Calculated properties

## CoMnAs₂ in P3̄m1
r²SCAN results
width of hyperbolic range: 0.00 eV
mean interband ε2 from 800 to 2500 nm: 28

## PdRuZr₄ in Cmmm
r²SCAN results
width of hyperbolic range: 0.00 eV
mean interband ε2 from 800 to 2500 nm: 44

## SnAl₃Pt₄La₂ in P4̄m2
r²SCAN results
width of hyperbolic range: 0.00 eV
mean interband ε2 from 800 to 2500 nm: 40

## BiGa₃Pt₄La₂ in P4̄m2
r²SCAN results
width of hyperbolic range: 0.00 eV
mean interband ε2 from 800 to 2500 nm: 41